DFT results

tetragonal Zr3Ta14Mn13 (P4/mmm), (001)-oriented surface, spin-unpolarized / r2SCAN / surface formation energy: 1.46 J m-2
CaAuAs (P63/mmc), (10-13) surface / r2SCAN+rVV10 / surface formation energy: 0.95 J m-2
orthorhombic Li5PS4Cl2 (Amm2), (110)-oriented surface / r2SCAN / surface formation energy: 0.29 J m-2
B6O3N4 (Fdd2), (100) surface / r2SCAN / surface formation energy: 3.07 J m-2
tetragonal Na7VO6 (P42/nnm), (114)-oriented surface / r2SCAN (remark: may be polar) / surface formation energy: 0.52 J m-2
tetragonal Ca4P2Te (I-42d), (321)-oriented surface / r2SCAN+rVV10 / surface formation energy: 0.83 J m-2
La2HfO5 (C2/c), (311) surface / r2SCAN / surface formation energy: 1.05 J m-2
tetragonal Na4CdO3 (I-4m2), (100)-oriented surface / r2SCAN+rVV10 / surface formation energy: 0.61 J m-2
cubic RbCo3Ru4O12 (Im-3), (100)-oriented surface / r2SCAN / surface formation energy: 1.33 J m-2
monoclinic Ca6CoPd8Si3 (C2/m), (001)-oriented surface, spin-unpolarized / PBEsol / surface formation energy: 1.17 J m-2
cubic AlSiAsTe (F-43m), (211)-oriented surface / r2SCAN (remark: may be polar) / surface formation energy: 0.27 J m-2
tetragonal Mn2FeRu (P4/mmm), (101)-oriented surface / r2SCAN / surface formation energy: 2.29 J m-2